First-principles data

We ran transition-state theory with Eckart tunneling on r2SCAN-D4//ωB97X-D3(BJ) on the gas-phase reaction between OsO4 and NH3 yielding the addition product OsO3(NH2)(OH) (remark: not checked against measurements; may be far slower at low pressure) and found that its log10 k at 100 °C (high-pressure limit, k in cm³ molecule⁻¹ s⁻¹) is -28.4, its log10 k at 200 °C (high-pressure limit, k in cm³ molecule⁻¹ s⁻¹) is -25.2, its log10 k at 300 °C (high-pressure limit, k in cm³ molecule⁻¹ s⁻¹) is -23.0 and its log10 k at 400 °C (high-pressure limit, k in cm³ molecule⁻¹ s⁻¹) is -21.5.

We ran transition-state theory on r2SCAN+rVV10 on the reaction O-H* + MoOF4 → O-MoOF3* + HF on amorphous HfO2 film surface with an areal OH density of 6.7/nm² (1.19 nm² slab cell, gas phase at 10 Pa) (remark: not checked against measurements; one patch of a glass that a learned potential made) and found that its −k_B d ln k_des/d(1/T) of the gaseous product at 250 °C is 0.76 eV, its log10 of the pre-exponential factor for product desorption in s⁻¹ at 250 °C is 16.9 and its 250 °C desorption rate constant of the gaseous product, as log10(k/s⁻¹) is 9.6.